Computed values

Co-Ga compound Co₈Ga in I4/mmm
functional: HSE06
DOS near EF (about ±0.4 eV): 0.419 states/eV per atom
spin polarisation near the Fermi level: -48.10 %
maximum local spin moment: 1.916 μB

Na₂ScSbSe₄ in P2/m
functional: PBEsol
remark: doubtful
hole eff. mass (directional harmonic avg.): 0.326 m0

(001) La₃PAs₂ surface in Immm, film thickness 19.3 Å
functional: LDA
remark: doubtful: it includes the strain energy of another functional's geometry
surface energy per unit area: 1.3 J m-2

CuMoO4-III in P-1
functional: PBEsol
remark: not the ground state
DOS near EF (about ±0.4 eV): 0.228 states/eV per atom
spin polarisation near the Fermi level: -15.15 %
maximum local spin moment: 0.540 μB

Nb-Mo compound Nb₂Mo₃ in C2/m, (100) surface plane, film thickness 12.9 Å
functional: PBEsol
DOS near EF (about ±0.2 eV): 0.678 states/eV per atom

Nb₄O₅ (niobium oxide) in P4₂/nmc, N incorporated on the O sublattice (site 1 of 2), dopant: N, 10%
functional: PBEsol+DMFT
maximum PM-phase persistent d-shell moment: 0.172 μB
highest instantaneous on-site magnetic moment of the d electrons: 1.581 μB

zinc metastannate in Pnc2
functional: PBEsol
CBM effective mass: 0.17 m0

Mg₃HgSe₄ (magnesium mercury selenide) in P4̄3m
functional: HSE06
heat of formation: -1.1 eV/atom

TbNi₂Ge₂ (terbium nickel germanide) in I4/mmm, (100) surface plane, film thickness 8.0 Å
functional: CHGNet 0.3.0 (machine-learned potential)
surface energy per unit area: 0.9 J m-2

SrNi2Si in Pmmn
functional: r²SCAN
heat of formation: -0.5 eV/atom

rock-salt CrN in Fm-3m, Si substituting for Cr, 1 in 16
functional: r²SCAN
remark: not the ground state
DOS near EF (about ±0.4 eV): 0.202 states/eV per atom
spin polarisation near the Fermi level: 45.79 %
maximum local spin moment: 2.918 μB

TaW2S6 in Cm
functional: r²SCAN+D3(BJ)
lattice parameter a: 12.29 angstrom
unit-cell edge length b: 3.229 angstrom
length of lattice vector c: 9.617 angstrom

Ca4Bi4O8ICl3 in Cm
functional: PBEsol
V/N: 19 A^3/atom

SrCeN2 in R-3m, neutral H interstitial, 28-atom cell
functional: PBEsol
largest displacement magnitude among host-lattice atoms: 0.166 angstrom

NiHg4 in Im-3m, neutral Ni vacancy, 25-atom cell
functional: BEEF-vdW
DOS near EF (about ±0.4 eV): 0.384 states/eV per atom

Sc-Cu-Ga compound Sc₃Cu₆Ga₅ in C2/m, neutral Ga antisite on the Sc site (17-fold site), supercell size: 28 atoms, reference: pure elements
functional: HSE06
remark: doubtful: it includes the strain energy of another functional's geometry
defect formation enthalpy ΔHf: 2.4 eV